DFT results

amorphous Hf76La16Si8 oxynitride with 44% N; r2SCAN+rVV10 (remark: a learned potential made the glass); volumetric mass density 8.640 g/cm³; elastic modulus (E) 135.471 GPa; mean cationic coordination number ⟨CN⟩ 5.760; bond length averaged over all bonds 2.179 Å; formation energy -2.756 eV/atom
amorphous Ga91Mg9 oxide; r2SCAN+rVV10 (remark: a learned potential made the glass); Cahill-Pohl minimum thermal conductivity at 300 K 1.1 W m⁻¹ K⁻¹; Cahill minimum lattice thermal conductivity κ_min at high temperature 1.2 W m⁻¹ K⁻¹; longitudinal sound velocity 5.68 km s⁻¹; transverse sound velocity 2.99 km s⁻¹
57.9Al₂O₃-17.5Ta₂O₅-24.6HfO₂ glass (mol%); r2SCAN with HSE06's shift (remark: a learned potential made the glass); calculated Tauc gap 5.067 eV; index of refraction at 633 nm 1.876
61.9Nb₂O₅-17.1La₂O₃-11.4Bi₂O₃-9.5SiO₂ glass (mol%); r2SCAN+rVV10 (remark: a learned potential made the glass); density d 5.30 g/cm³
56.7In₂O₃-23.3SnO₂-10Ga₂O₃-10ZnO glass (mol%); r2SCAN with HSE06's shift (remark: a learned potential made the glass); index of refraction at 633 nm 2.110
amorphous Zr90Ba10 oxynitride with 40% N; r2SCAN+rVV10 (remark: a learned potential made the glass); ion-clamped dielectric constant 5.85; static dielectric constant 27.7
amorphous Si58Al24Sr11B7 oxide; r2SCAN (remark: a learned potential made the glass); static dielectric constant 5.988
amorphous Si32Ge25Se43; r2SCAN+rVV10 (remark: a learned potential made the glass; this method failed its lab check; its conductivities tend to be low); Allen-Feldman thermal conductivity at 300 K 0.212 W m⁻¹ K⁻¹; 300 K thermal diffusivity 0.148 mm²/s